Simulation summary

An interstitial carbon atom paired with a substitutional chlorine atom on the copper site in Cu (copper) (Fm-3m, no. 225) (108-atom host supercell, defects separated by 3.38 Å, no host atom adjacent to both, 6 copper atoms next to the carbon) was studied in r2SCAN meta-GGA, where its off-center displacement of Cl equals 0.34 Å.